With r2SCAN+rVV10, we obtain for C₂₀H₂₃N₃O₇ in P1 an average partial charge on carbon by Bader partitioning of 0.38 e, an average partial charge on hydrogen by Bader partitioning of 0.21 e, an average partial charge on oxygen by Bader partitioning of -1.25 e and an average partial charge on nitrogen by Bader partitioning of -1.27 e.
Calculations on Hf4ZnC2S in P-6m2 with r2SCAN yield a spectral width of the hyperbolic regime of 0.00 eV and an average interband ε₂ between 800 and 2500 nm of 24.
Calculations on La₅RhBi₂ in Pnma with r2SCAN+rVV10 yield a V_zz at the Rh nucleus of -7.12 ×10²¹ V/m², an asymmetry parameter η of the Rh EFG tensor of 0.44, a V_zz at the Bi nucleus of -12.8 ×10²¹ V/m², an asymmetry parameter η of the Bi EFG tensor of 0.28, an abs(C_Q) for Bi of 131 MHz and a highest Bi NQR frequency of 21.6 MHz.
With r2SCAN, we obtain for NaCa₃PtO₆ in R3̄c an absolute local spin moment on Pt including SOC of 0.25 Bohr magnetons and a net spin magnetic moment including spin–orbit interaction of 0.76 μB per formula unit.